DFT results

Formula	System	Theory	Remark	Co-adsorption energy of both molecules before reaction (negative if bound) [eV]
α-cristobalite SiO2(101) with 4.9 single silanols per nm²	etch step (*O)2SiF2 + HCl(g) + H2O(g) → (*O)SiClF2 + *OH + H2O(g) (HCl breaking the Si-O back bond, with H2O as the proton's relay; once the site has reacted with 1 HF), 1.63 nm² cell	r²SCAN+rVV10	not checked against measurements; a proton is already shared or passed in the adsorbed state	-1.03